DFT results

Within r²SCAN+rVV10, Ti9S28 (P321) is found to have a mean atomic volume of 21.0 Å^3/atom.
TaHfLa2O7F (P-1, no. 2) was studied in hybrid DFT (HSE06), where its calculated Eg equals 5.78 eV.
Within r²SCAN+rVV10, GaCd2AgTe4 (I-42m, no. 121) is found to have a net spin moment of 0.00 μB per atom.
Within hybrid DFT (HSE06), Al6HfTcSi16O48 (P1, no. 1) is found to have a calculated Eg of 3.47 eV.
AlLiSi2As4 (I-4, no. 82) was studied in DFT (r2SCAN), where its mean atomic volume equals 21.6 Å^3/atom.
Within DFT (r2SCAN), a (211)-oriented surface of Al2Fe6C (Fm-3m, no. 225) is found to have a WF of 4.47 eV.
BeHf3Si2Te (Cmcm, no. 63) was studied in r²SCAN+rVV10, where its mean atomic volume equals 18.2 Å^3/atom.
A (20-23)-oriented surface of BeZrSi (P63/mmc, no. 194) was studied in DFT (r2SCAN), where its E_surf equals 2.22 J/m².
InLaTe2 (R-3m, no. 166) was studied in r²SCAN+rVV10, where its formation energy per atom equals -1.22 eV/atom.
Within DFT (r2SCAN), a (110)-oriented surface of GaKSe2 (I4/mcm, no. 140) (remark: may be polar) is found to have an E_surf of 0.98 J/m².
V_{Y} (q = 0) in MgY2Po4 (Pnma, no. 62) was studied in r²SCAN+rVV10 (remark: unsure), where its vacancy-induced change in total magnetic moment equals 0.00 Bohr magnetons.
Within DFT (r2SCAN), WTa2Al2MgN6 (Cmcm, no. 63) is found to have a clamped-ion permittivity ε∞ computed with the r2SCAN functional of 10.27.